formula  functional  remark  energy of the quartet relative to the doublet [kJ/mol]
gaseous Ir(CH3S)F5  r2SCAN-D4//ωB97X-D3(BJ)  spin-contaminated; a ground state's spin is unsure; strong spin-orbit coupling is left out  -22.7
gaseous CoHCl2I  r2SCAN-D4//ωB97X-D3(BJ)  spin-contaminated; a species has a lower, rearranged form  8.6